DFT results

Crystal; Symmetry; Case; Method; Remark; Total magnetic moment per atom [μB/atom]
VNiSi (0 1 0) surface; Pnma, orthorhombic; 7.0 Å slab; PBEsol; -; 0.2
TiPd₂Sn; -; film, in (100) orientation,, approximately 8 Å in thickness, {110}-oriented in the parent tetragonal frame, rhodium in place of the outermost palladium; PBEsol; -; 0.1
MnNi3; I4/mmm; (100) surface, 5.2 Å film; BEEF-vdW; not the ground state; 1.4
vanadium dioxide (VO₂); P1̄, triclinic; (1 0 0) face, 4.6 Å slab; HSEsol; -; 0.3
Ir₂BiO₆ (112̄0) surface; P3̄1m, trigonal; 10.6 Å slab; HSE06; not the ground state; 0.2
RbCrVCl₆ (112̄0) surface; P312, trigonal; 6.2 Å slab; HSE06; -; 0.7
NpAsS; P4/nmm, tetragonal; -; optB86b-vdW+SOC; -; 1.0
HoAgTe₂; P4̄2₁m, tetragonal; -; HSE06; -; 1.0